Simulation summary

Formula; Space group; System; Functional; Remark; Result
La4O; Pm-3m; -; Meep, on r2SCAN+rVV10; -; "wire-grid polarizer extinction ratio at 193 nm 2.8 dB; transmittance of the wire-grid polariser at a wavelength of 193 nm 16 %"
ordered Cs0.5Li0.5BeI2Cl; P1; -; r2SCAN+rVV10; -; formation enthalpy -1.33 eV per atom
Bi2PTe3IBr2; P31m; (10-13) surface; r2SCAN+rVV10; may be polar; specific surface energy 0.43 J/m²
crednerite (CuMnO2); -; double counting: following, bands: pbesol, kelvin: 600, wavelength: 633; PBEsol+DMFT at 600 K with no U on the anions; -; "energy gap of the paramagnetic state in the DFT+DMFT calculation of optical properties 1.0 eV; DMFT-calculated reflectivity R at λ = 633 nm 28 %; α(633 nm) from DMFT 10.4 per μm; threshold energy hν for an absorption coefficient of 5 per μm (insulator, DMFT) 1.3 eV; solar absorptance α_s of the 200 nm insulating film (DMFT) 63 %"
Ca2YTe3; P-3m1; -; r2SCAN meta-GGA; -; "volumetric mass density 4.88 g/cm^3; energy above the convex hull of competing phases 11 meV/atom; cohesive energy 4.31 eV per atom; N(E_F) 0.23 per eV per atom"
Lu3BiMo2O12(01-1) slab; P-1; -; r2SCAN+U; -; ionisation energy 6.90 eV
Ba2Sr2P2O; I4/mmm; -; Boltzmann equation in r2SCAN+rVV10; -; "off-diagonal fraction κ_OD/κ_L at room temperature (BTE, r2SCAN) 9.45 %; anisotropy factor κ_lat(max)/κ_lat(min) at room temperature from the BTE with the r2SCAN meta-GGA 1.13; lowest directional κ_L at room temperature (r2SCAN, phonon BTE) 1.84 W/m-K; mean relative phonon linewidth at room temperature (BTE, r2SCAN) 5.50 %; average lattice thermal conductivity at room temperature (r2SCAN+rVV10) 2 W/m-K"
SrC2O2N2; R3c; -; r2SCANh; -; ε_s 8.8